Calculated properties

We ran rev-vdW-DF2//r2SCAN+rVV10 on the reaction F* + H* → HF(g) (recombinative desorption) at the two atoms of one dimer (Ge-F and Ge-H) on otherwise clean Si(001)-2×1 (2.36 nm² cell) (remark: not checked against measurements) and found that its ΔE_rxn (separated products) is 1.31 eV, its reaction energy to the adsorbed products, before desorption is 1.09 eV and its desorption energy of the gas-phase product is 0.22 eV.

When polar orthorhombic (Pca21) Hf0.5Zr0.5O2 with Be on 3.12% of the cation sites and compensating vacancies on 1.56% of the O sites (stress-free, one quasi-random Zr16Hf15BeO63 cell) is calculated with r2SCAN+rVV10, the εr^S (static, mean) is 22.6, the static relative permittivity εr along the long axis a at constant strain is 19.5, the clamped static relative permittivity along b is 24.1 and the κ along the polar axis c (static, fixed strain) is 24.1.

We ran rev-vdW-DF2 on the CH3C(C)O/Co(0001) adsorption system (remark: this method missed its lab check) and found that its ΔEf (vs. CH4(g), H2O(g), H2(g)) is 3.24 eV.

When the formation of Mo(OH)* and NH* from Mo(NH)(OH)* on the Mo/N-terminated (001) facet of β-phase Mo2N is calculated with RPBE//rev-vdW-DF2, the intrinsic activation energy of the surface step, from the adsorbed reactant is 1.35 eV.

When SiHF adsorbed at the Si-terminated (011) face of MnP-structured RhSi, with axes b < a < c is calculated with RPBE//rev-vdW-DF2 (remark: the same calculation in rev-vdW-DF2 missed its lab check), the ΔEf (vs. HF(g), SiH4(g), H2(g)) is -1.61 eV.

We ran scalar-relativistic PBE0 on an isolated B⁰–Ar⁰ atom pair (most stable electronic state found, E = 0 for the dissociated atoms) (remark: not checked against measurements) and found that its interatomic potential at 1.3 Å is 7.714 eV, its interatomic potential at 1.4 Å is 5.240 eV, its interatomic potential at 1.5 Å is 3.673 eV, its interatomic potential at 1.6 Å is 2.646 eV, its interatomic potential at 1.8 Å is 1.443 eV and its interatomic potential at 2 Å is 0.797 eV.

When an O atom (neighbours Ga at 1.82 Å (which has 4 O), Ga at 1.85 Å (4 O), Ga at 1.95 Å (5 O)) in amorphous Ga-Zn oxide (Ga:Zn = 5:1) (defect-free, quenched sample 1) is calculated with r2SCAN ΔSCF (remark: not checked against measurements; a learned potential made the glass), the O 1s core-level shift (CLS) from the mean O binding energy in the pristine film is 0.68 eV.

When the reaction O-H* + RuO4 → O-RuO3(OH)* on 4H-SiC(0001) with 1 ML of OH (one atop each surface Si) (A = 0.98 nm², P = 10 Pa) is calculated with transition-state theory on rev-vdW-DF2//r2SCAN+rVV10 (remark: this method missed its lab check on sticking probabilities; a higher saddle may lie on the way; an electron probably moves on adsorption; on the hexagonally stacked one of this polytype's two terraces; the path was followed in a higher electronic state), the activation energy for reaction out of the adsorbed state from the Arrhenius equation at 250 °C is 1.27 eV, the log10 of the first-order rate constant for reaction of the adsorbed species, in s⁻¹, at 250 °C is -0.6 and the log10 of the site-normalized forward reaction rate in s⁻¹ at 250 °C, treating the reaction as irreversible is -9.9.

We ran DD-RSH-CAM on Zr on Si's site in diamond cubic Si (Fd-3m) and found that its lowest stable net charge is 0.00 e.

When the reaction Si-N + NH3 → Si-NH2 + H-N of one molecule with one Si-N bond in hydrogenated amorphous SiCN with 39 atomic percent hydrogen (simulated as Si36N22C28H54) (one representative bond, length 1.77 Å, reacting Si center with 1 N and 3 C neighbors, departing N with 3 Si at 113° and 119° relative to the bond) is calculated with r2SCAN+rVV10 (remark: the glass is a bond-switching model), the ΔZPE of the pre-reaction complex (vs. free molecule + bare glass) is 0.04 eV and the zero-point energy correction to the reaction energy (relative to the free gas and the empty glass) is 0.06 eV.

When an In atom (neighbours O at 2.14, 2.15, 2.15, 2.15, 2.19 and 2.23 Å; nearest metal Zn at 2.88 Å; 4.49 Å from the defect) at interstitial H (charge 0; as H on metal; nearest metals Zn at 1.7 Å, In at 2.1 Å, Zn at 3.0 Å, Zn at 3.3 Å and In at 3.4 Å) in amorphous In-Zn oxide (In:Zn = 2:1) is calculated with r2SCAN meta-GGA (remark: a learned potential made the glass; the structure isn't a minimum in HSE06; this method's Ga and In couplings were 30 to 70% too small in two measured radicals; the isotropic part lacks core polarization; this form is never the stable one in HSE06), the isotropic hyperfine interaction with the indium-115 nucleus is -29.0 MHz, the ¹¹⁵In A-tensor principal value (smallest by absolute value) is -26.5 MHz, the intermediate-magnitude principal value of the ¹¹⁵In hyperfine tensor is -30.1 MHz and the principal value of A(¹¹⁵In) with the largest magnitude is -30.5 MHz.

We ran RPBE on Si on Pt's site paired with one Pt vacancy in Pt2Si (I4/mmm) (remark: the same calculation in r2SCAN missed its lab check on diffusion in compounds; a lower path may exist) and found that its basal-plane migration energy is 0.68 eV, its basal-plane diffusion activation energy Q, E_f + Em, stoichiometric composition at 300 °C is 3.95 eV, its migration energy Em (∥ c) is 1.01 eV and its activation enthalpy for diffusion parallel to c, ΔHf + ΔHm, at stoichiometry and 300 °C is 4.28 eV.